## indium-doped Al₀.₇₅Sc₀.₂₅N, rocksalt phase, doping level 16.7% of cation sites, fully relaxed Al₂₈Sc₁₂In₈N₄₈ supercell, one special quasi-random structure
r²SCAN+rVV10 results
volume per cation: 19.65 Å^3

## Ge_Al in NiAl(100) (Al-terminated, top-plane site)
r²SCAN+rVV10 on rescaled rev-vdW-DF2 geometries results
remark: the same calculation in rev-vdW-DF2 missed its lab check on pure metals
energy of segregation from the corresponding site 5.7 Å deep to this site (negative if favorable): -0.89 eV

## reaction Mo((CH3)3CN)(N(CH3)2)* → Mo((CH3)3CN)* + N(CH3)2* on Mo(321)
r²SCAN+rVV10//rev-vdW-DF2 results
remark: this method puts whole depositions too far uphill; a ligand is bound by another atom than usual
ΔE_rxn (species adsorbed separately): -0.35 eV

## adsorption structure of SiH₂ on bare, non-hydroxylated m-HfO₂(-111), intact molecule, surface coverage 0.76 nm^-2
HSE06-D3//r²SCAN+rVV10 results
remark: not checked against measurements; a bond of the surface opens
binding energy to the surface (negative if bound): -2.03 eV

## amorphous InGaZnO₄, Zn atom (bonded to 4 O; 3.14 Å from the defect) at interstitial H (charge -1; as a hydroxyl; nearest metals Ga at 2.4 Å, In at 2.5 Å, In at 2.7 Å, In at 2.9 Å and In at 3.1 Å)
r²SCAN results
remark: such values missed their lab check; a learned potential made the glass; metals trap two of the electrons, and in HSE06 such forms are almost never as stable as charge +1; includes a lasting rearrangement of the glass
C_Q(⁶⁷Zn): 30.0 MHz
electric field gradient asymmetry parameter: 0.67

## gaseous NbOCl3⁺, doublet, cation of: trichlorooxoniobium
ωB97X-D3(BJ) results
lowest Hirshfeld spin population among the chlorine atoms: 0.01
highest Hirshfeld spin population among the chlorine atoms: 0.10

## free-standing rutile (P42/mnm) GeO₂(001) slab with 7 cation layers, no adsorbates
r²SCAN+rVV10 results
remark: not checked against measurements
surface energy per unit area (mean of both faces): 2.6 J m-2
total energy minus that of the bulk rutile (P42/mnm) phase: 901.1 meV per cation
abs. face-to-face vacuum-level offset: 0.00 eV

## boron-doped germanium (Fd-3m) with a substitutional dopant concentration of 6.8×10²⁰ cm⁻³ (1.56 at.%), neutral dopants arranged periodically, fixed undoped r2SCAN cell, without spin-orbit interaction, E_c evaluated at L
HSE06 on r²SCAN geometries results
remark: not checked against measurements
energy shift of the top of the valence band on doping, with the cores of the host atoms lined up: 0.073 eV
unfolded spectral weight of the valence band maximum: 99 %
B character of the VBM: 1.2 %
energy shift of the bottom of the conduction band on doping, with the cores of the host atoms lined up: 0.022 eV
unfolded spectral weight of the conduction band minimum: 99 %
B character of the CBM: 0.6 %